| Compound | Symmetry | System | Method | Remark | Result |
|---|---|---|---|---|---|
| CoCu2 | P-3m1 | (0001) face, 6.3 Å thick | WC | doubtful: it includes the strain energy of another functional's geometry | E_surf 1.76 J m⁻² |
| HfTiSe4 | C2/m | 2D sheet, 3 monolayers | rVV10 | - | workfunction 5.47 eV |
| Sn2GeSi | C2/m | (001) face, 22.5 Å thick hydrogen-passivated film | PBE+D3 | - | conduction band minimum below the vacuum level 4.27 eV |
| MgZnGa4O8 | F-43m | - | DFT-PBEsol | - | polycrystalline longitudinal sound velocity 7.133 km s⁻¹; transverse wave speed cT in a polycrystalline solid 3.750 km s⁻¹; ΘD (elastic) 571.5 K |
| 2H-SiC | P63mc | In substituting for Si, 1 in 18 | LAK | doubtful: the moment doesn't fit the electron count, so bands are partly filled on this k-mesh | total spin magnetic moment of the cell 0.849 Bohr magnetons; maximum local spin moment 0.091 Bohr magnetons |
| YAlN2 | P3m1 | - | DFT-PBE | - | theoretical maximum gap around the Fermi energy 0.398 eV; theoretical gap between the highest occupied and lowest unoccupied levels 0.398 eV |
| InGaAsSb | Pm | - | PBEsol+D3(BJ) | doubtful: it includes the strain energy of another functional's geometry | ΔHf -0.09 eV per atom |
| Ga2PAs | R3m | neutral Ga_As center (site 2 of 2), 32-atom supercell, referenced to the pure elements | MS2 | doubtful: it includes the strain energy of another functional's geometry | ΔEf 1.92 eV |
| C | Fd-3m | (111) face, 22.6 Å thick hydrogen-passivated film | DFT-r2SCAN | - | centre-to-centre vertical distance between the film's highest and lowest atoms other than hydrogen 21.05 angstrom; minimum interatomic distance excluding H atoms 1.534 angstrom |
| Re3S4Cl | P-1 | 2D sheet, number of layers: 1 | MACE-MPA-0+D3(BJ) (machine-learned potential) | - | energy of cleavage 0.54 J m⁻² |
| MgCdS2 | P3m1 | (11-20) face, 8.1 Å thick | DFT (LDA) | - | ⟨dNN⟩ 2.394 angstrom; distance between the top and bottom atomic planes of the slab 6.497 angstrom; minimum interatomic distance 2.350 angstrom |
| GaAlB2N4 | P3m1 | - | DFT-PBE | - | elastic constant C13 101.2 GPa; elastic constant C33 637.9 GPa; elastic constant C44 121.1 GPa; νH 0.267; HV (empirical estimate) 19.56 GPa; polycrystalline longitudinal sound velocity 9.820 km s⁻¹ |
| GeTiO3 | - | Li substituting for Ge in a sheet, 1 in 6 | DFT-PBE | - | total spin magnetic moment of the cell 1 Bohr magnetons; maximum local spin moment 0.694 Bohr magnetons |
| cubic ReO3 | - | Ta_Re center, 25% Ta-doped | DFT (LDA) | - | density of electronic states g(E) within roughly 0.4 eV on either side of the Fermi level 0.178 states/eV per atom |
| Sn5S7Se3 | P3m1 | - | PBE+D3(BJ) | - | a 3.720 angstrom; lattice parameter c 29.32 angstrom |
| SnPbSSe | - | sheet | DFT (LDA) | doubtful | mixing energy relative to isostructural Sn2SSe and Pb2SSe sheets 0.382 meV/atom |
| InGaNSb | R3m | (11-20) face, 7.8 Å thick | MACE-MPA-0 (machine-learned potential) | - | E_surf 0.29 J m⁻² |
| Ag2NiSn | P4/nmm | (100) face, 8.4 Å thick | DFT (LDA) | - | density of electronic states g(E) within roughly 0.2 eV on either side of the Fermi level 0.450 states/eV per atom |
| CdHgBr4 | P-4m2 | Li_Cd center, +2% biaxial strain in the (001) plane, 1/4 doping | DFT-PBE | doubtful | total spin magnetic moment of the cell 0.000 Bohr magnetons; maximum local spin moment 0.000 Bohr magnetons |
| cubic Cs2ZrI6 | - | - | DFT-r2SCAN | - | theoretical maximum gap around the Fermi energy 2.097 eV; theoretical gap between the highest occupied and lowest unoccupied levels 2.097 eV |
| OsCoSb4 | P2/m | - | PET-OMat-S (machine-learned potential) | without LO-TO splitting | highest optical phonon frequency at Γ 254 cm^-1 |
| Zr2AlRu3 | P-3m1 | - | DFT-PBEsol | - | density ρ 9.051 g/cc; ⟨dNN⟩ 2.662 angstrom; a 4.487 angstrom; lattice parameter c 5.395 angstrom; mean separation ⟨d⟩ between zirconium and its 8 closest neighbors 2.729 angstrom; mean separation ⟨d⟩ between aluminum and its 8 closest neighbors 2.738 angstrom |
| SbAs3P3I3 | - | 2D sheet | DFT-PBE | doubtful | workfunction 4.99 eV |
| In5PAs4 | R3m | - | DFT-PBEsol | - | bulk modulus K 58 GPa |
| Cd4SeS3 | P-43m | - | Stillinger-Weber (force field) | - | isotropic shear modulus μ (Hill approximation) 38.66 GPa; Young's modulus (Voigt–Reuss–Hill average) 95.21 GPa; mixing energy relative to CdSe and CdS in the F-43m structure 4.061 meV/atom; νH 0.232; polycrystalline longitudinal sound velocity 4.666 km s⁻¹; transverse wave speed cT in a polycrystalline solid 2.758 km s⁻¹ |
| RbPb2AsBr2 | P-6m2 | (11-20) surface, 8.6 Å film | HSEsol | - | ionisation energy 4.45 eV |
| Cs2PbSnIBr5 | Pmmm | - | revPBE+D3(BJ) | - | volume per atom 41.6 Å³ per atom |
| NbMoSe4 | Pmma | - | PBE+D3(BJ) | - | bulk modulus K 56 GPa |
| TaNb3O10 | Pm | - | DFT-PBE | - | ΔHf -2.70 eV per atom |
| CrSiTe3 | R-3 | 2D sheet, number of layers: 1 | PBE+D3(BJ) | - | conduction band minimum below the vacuum level 4.46 eV |
| BiSbS3 | R3m | sheet, 2 layers | PBE+D3(BJ) | - | energy of cleavage 0.35 J m⁻² |
| ScIr3 | - | slab cut parallel to the (111) plane, approx. thickness 9 Å, La instead of the outermost Sc | DFT-PBEsol | - | workfunction 2.80 eV |